DFT results

With PBE, we obtain for InCo3BiS2 (R-3m) (+3% biaxial strain in the (0001) plane) a magnetization M of 0.1 Bohr magnetons per atom. With AM05, we obtain for CuFeCl4 (Cmmm) (remark: doubtful: it relaxed to a cell whose proportions differ from the given one's by over 8%) a magnetization M of 0.7 Bohr magnetons per atom.